formula; space group; functional; result
CrFeNi2; Pmma; DFT (r2SCAN); "density 8.14 g/cm³; energy above competing phases 74 meV/atom; cohesive energy 4.38 eV/atom; states at Fermi level 0.60 per eV per atom"
RbFeO4(CO)2; P-421m; DFT (r2SCAN); "density 2.34 g/cm³; energy above competing phases 884 meV/atom; cohesive energy 4.54 eV/atom"
BiO2; I41/amd; r²SCAN+D4; density 8.10 g/cm³
KLuMn2Te4; Cm; DFT (r2SCAN); "density 5.44 g/cm³; cohesive energy 3.62 eV/atom"